Calculated properties

TiV5 [P-3m1] / DFT-PBEsol / density of states N(E) averaged over approximately E_F ± 0.2 eV 1.769 states/eV per atom
Ca2Pt2Zn [Immm] / DFT-HSE06 / density of states N(E) averaged over approximately E_F ± 0.2 eV 0.318 states/eV per atom / polycrystalline shear modulus in the Voigt-Reuss-Hill approximation 36.04 GPa / aggregate Young's modulus Y (VRH) 94.25 GPa / isotropic Poisson ratio (VRH) 0.308 / polycrystalline longitudinal elastic wave velocity v_l 3.932 km/s / shear sound speed (polycrystalline) 2.072 km/s
Y4Au3Zn [P4/mmm], -3% biaxial strain in the (001) plane / SCAN+rVV10 / density of states N(E) averaged over approximately E_F ± 0.2 eV 0.541 states/eV per atom
L10 NbIr, uniaxially strained by +1% along [001] / DFT-PBEsol / density of states N(E) averaged over approximately E_F ± 0.2 eV 0.843 states/eV per atom / average v_F 6.150 10⁵ m/s / longitudinal stress in uniaxial tension (+) or compression (−) 3.001 GPa
Zn₂SnAs₃ [Cm, no. 8] / MVS / density of states N(E) averaged over approximately E_F ± 0.2 eV 0.411 states/eV per atom
LaO₂ [P4₂/mnm, no. 136] / PBEsol+D3(BJ) (remark: doubtful: a missing or small moment may come from starting with too little spin, or none) / density of states N(E) averaged over approximately E_F ± 0.2 eV 0.312 states/eV per atom
Sc₅Cu₄Al [P4/mmm, no. 123] / DFT-r2SCAN / density of states N(E) averaged over approximately E_F ± 0.2 eV 0.650 states/eV per atom / polycrystalline shear modulus in the Voigt-Reuss-Hill approximation 45.65 GPa / aggregate Young's modulus Y (VRH) 117.5 GPa / elastic constant C11 133.7 GPa / elastic constant C12 66.70 GPa / elastic constant C13 74.81 GPa
SrRuCuZn [R3m] / DFT-PBEsol / density of states N(E) averaged over approximately E_F ± 0.2 eV 0.536 states/eV per atom / polycrystalline shear modulus in the Voigt-Reuss-Hill approximation 30.25 GPa / aggregate Young's modulus Y (VRH) 79.15 GPa / elastic constant C11 176.6 GPa / elastic constant C12 74.49 GPa / elastic constant C13 15.03 GPa
Cr₄Mo [R3̄m, no. 166] / DFT-HSE06 / density of states N(E) averaged over approximately E_F ± 0.2 eV 0.449 states/eV per atom
ScTiMn₄ [F4̄3m, no. 216], parallel (FM) spin order / DFT-PBEsol / density of states N(E) averaged over approximately E_F ± 0.2 eV 1.253 states/eV per atom / spin polarization P close to the Fermi level 33.65 % / maximum atom-resolved spin moment 0.448 μ_B
TiAlCr₂N₄ [Pmm2, no. 25], under 4.5 GPa pressure / DFT-PBEsol / density of states N(E) averaged over approximately E_F ± 0.2 eV 0.436 states/eV per atom / spin polarization P close to the Fermi level 38.45 % / maximum atom-resolved spin moment 2.369 μ_B
HfNi₂Al₅ [I4/mmm, no. 139], -1.5% biaxial strain parallel to (001) / optB88-vdW / density of states N(E) averaged over approximately E_F ± 0.2 eV 0.291 states/eV per atom / energy relative to the unstrained structure 4.415 meV atom⁻¹ / mean in-plane stress (negative in compression) -3.484 GPa
Co₃N [P6₃22, no. 182], -0.5% biaxial strain parallel to (112̄0) / vdW-DF2 / density of states N(E) averaged over approximately E_F ± 0.2 eV 1.301 states/eV per atom / spin polarization P close to the Fermi level -35.24 % / maximum atom-resolved spin moment 0.696 μ_B
CrAg3 [I4/mmm] / DFT-PBEsol / density of states N(E) averaged over approximately E_F ± 0.2 eV 0.371 states/eV per atom / spin polarization P close to the Fermi level 11.64 % / maximum atom-resolved spin moment 3.691 μ_B
Hf4BP3 [Pm-3m], at 1.5 GPa / MS1 / density of states N(E) averaged over approximately E_F ± 0.2 eV 0.337 states/eV per atom
YZnIn [P-6m2] / DFT-PBEsol / density of states N(E) averaged over approximately E_F ± 0.2 eV 0.622 states/eV per atom / average v_F 5.135 10⁵ m/s / energy per atom referenced to the C2/m structure -1.00 meV atom⁻¹
NiPtAu₂Ag₄ [Pm, no. 6], (001) in-plane biaxial strain of +3%, no out-of-plane cell relaxation / DFT-r2SCAN / density of states N(E) averaged over approximately E_F ± 0.2 eV 0.490 states/eV per atom / energy relative to the unstrained structure 26.40 meV atom⁻¹ / mean in-plane stress (negative in compression) 7.923 GPa
Co4Pt3Mn2 [C2/m], -1.2% biaxial strain in the (001) plane / DFT-PBEsol / density of states N(E) averaged over approximately E_F ± 0.2 eV 1.391 states/eV per atom / spin polarization P close to the Fermi level -9.43 % / maximum atom-resolved spin moment 2.877 μ_B / energy relative to the unstrained structure 2.532 meV atom⁻¹ / mean in-plane stress (negative in compression) -2.661 GPa
InGa₄P₂N₂Sb [Cm, no. 8] / DFT-r2SCAN / density of states N(E) averaged over approximately E_F ± 0.2 eV 0.106 states/eV per atom
In₂CO [R3̄m, no. 166] / SCAN / density of states N(E) averaged over approximately E_F ± 0.2 eV 0.103 states/eV per atom
Co₂PdSi₂ [P4/mbm, no. 127] / r2SCAN+rVV10 / density of states N(E) averaged over approximately E_F ± 0.2 eV 0.517 states/eV per atom
Ta₂Ru₄CoNi [P4/mmm, no. 123] / LAK / density of states N(E) averaged over approximately E_F ± 0.2 eV 0.908 states/eV per atom
Mo2GaC [P-6m2], +2.25% shear strain between [1-100] and [11-20] / DFT (LDA) (remark: doubtful: the average over energy may be far from the value at the Fermi level itself, and can even change the other way) / density of states N(E) averaged over approximately E_F ± 0.2 eV 0.576 states/eV per atom
Pb₂CdTe₃ [I4/mmm, no. 139] / DFT-r2SCAN / density of states N(E) averaged over approximately E_F ± 0.2 eV 0.132 states/eV per atom
ZrTiPd2Si4 [Pm], +1.5% biaxial strain in the (001) plane, other dimensions held / DFT (LDA) / density of states N(E) averaged over approximately E_F ± 0.2 eV 0.431 states/eV per atom
LaCuCoP₂ [I4̄m2, no. 119] / WC / density of states N(E) averaged over approximately E_F ± 0.2 eV 0.512 states/eV per atom
Ru2BiO6 [P-31m], +1% biaxial strain in the (0001) plane / OFR2 (remark: doubtful: the average over energy may be far from the value at the Fermi level itself, and can even change the other way) / density of states N(E) averaged over approximately E_F ± 0.2 eV 0.783 states/eV per atom
Zr₃Ti₃GaBi₂ [P6̄2m, no. 189], (0001) in-plane biaxial strain of +2.4%, no out-of-plane cell relaxation / DFT-PBEsol / density of states N(E) averaged over approximately E_F ± 0.2 eV 0.444 states/eV per atom / energy relative to the unstrained structure 17.90 meV atom⁻¹ / mean in-plane stress (negative in compression) 5.761 GPa
RuNi₂Al₃ [P3̄m1, no. 164], +0.75% biaxial strain parallel to (112̄0) / MS-PBEl / density of states N(E) averaged over approximately E_F ± 0.2 eV 0.513 states/eV per atom
L12 Ni₃Sn, -1% biaxial strain parallel to (001) / DFT-PBEsol (remark: doubtful: the average over energy may be far from the value at the Fermi level itself, and can even change the other way) / density of states N(E) averaged over approximately E_F ± 0.2 eV 0.684 states/eV per atom
Cs₂ZnCl₃F₂ [Amm2, no. 38], uniaxially strained by +0.5% along [010] / DFT-r2SCAN / density of states N(E) averaged over approximately E_F ± 0.2 eV 1.010 states/eV per atom
Pt₄Cu₃Al [I4/mmm, no. 139], +1% biaxial strain parallel to (001) / OFR2 / density of states N(E) averaged over approximately E_F ± 0.2 eV 0.371 states/eV per atom